First-principles data

formula	space group	method	vibrational contribution to the free energy at 50 K [meV atom⁻¹]	vibrational contribution to the free energy at 100 K [meV atom⁻¹]	vibrational contribution to the free energy at 200 K [meV atom⁻¹]	vibrational contribution to the free energy at 298 K [meV atom⁻¹]	vibrational contribution to the free energy at 600 K [meV atom⁻¹]	vibrational contribution to the free energy at 1000 K [meV atom⁻¹]
CuInMgTe3	Cm	r2SCAN+rVV10	23	16	-11	-49	-209	-482
Ba2Fe3O8Y	P4/mmm	r2SCAN+U	56	54	44	25	-71	-255
F6GaLiPd	P-31c	r2SCAN	55	53	43	24	-71	-255
NASICON-type Hf2KO12P3	-	r2SCAN	87	85	75	59	-24	-185
germanium disulfide	P42/nmc	r2SCAN+rVV10	44	41	27	3	-110	-318
P2S7Zr	Fddd	r2SCAN+rVV10	51	49	36	14	-92	-289
yttrium tantalate	P21/c	r2SCAN	66	65	55	39	-49	-220
iron orthogermanate	I41/a	r2SCAN+U	66	65	57	42	-41	-207